SOGGA predicts that Ca4Pd4AsP3 (Fmm2, no. 42) (remark: doubtful: it includes the strain energy of another functional's geometry) has an energy of mixing ΔE_mix (reference states: CaPdAs and CaPdP, both in space group P-6m2) of 1.226 meV/atom.